First-principles data

compound & case & method & remark & result \\
\hline
a free-standing (101) film of 8 cation layers cut from polar orthorhombic (Pca21) ZrO2 & polar axis c, in-plane lattice relaxed, with areas as cut, with 1 × (OH⁻ added on the positive face and H⁺ added on the negative face) per 37 Å² cell & one-shot HSE06 on r²SCAN+rVV10 orbitals and geometries & this method missed its lab check; sensitive to the arrangement of H; the k-mesh can miss a band edge & ionisation energy from the bulk band edge (polarisation's positive face) 6.94 eV; IP (bulk VBM, P⁻ surface) 7.02 eV \\
unsupported 8-cation-layer (110) slab cleaved from ferroelectric o-Hf$_{0.5}$Zr$_{0.5}$O$_2$ (Pca21) & 3 HF adsorbed for every 37 Å² of each face, alternately stacked Hf and Zr planes, polar direction parallel to c & r²SCAN+rVV10 & not checked against measurements; sensitive to the arrangement of H; the k-mesh can miss a band edge & ionization energy averaged over both surfaces 7.92 eV; electron affinity E$_{vac}$ − E$_C$ (avg. of both sides) 3.22 eV; calculated VBM–CBM gap (counting any surface states) 4.7 eV \\